Calculated properties

## α-cristobalite SiO$_2$(101) slab bearing 4.9 single silanols (≡Si-OH) per square nanometer of surface, band of the C-H stretch of CH bonded to two C and Hf (5 modes per cell) at the reacting site before the step O-Hf(C5H5)(NMe2)(OH)* + H2O → O-Hf(C5H5)(OH)2* + HNMe2 (earlier: HfCp(NMe2)3 binds at O-H and loses NMe2 as HNMe2, then H2O replaces the grafted group's NMe2 with OH, releasing HNMe2), simulation cell of 1.6 nm²
r2SCAN+rVV10 results
remark: not checked against measurements
surface-normal component of the infrared intensity per cell: 1.3 km/mol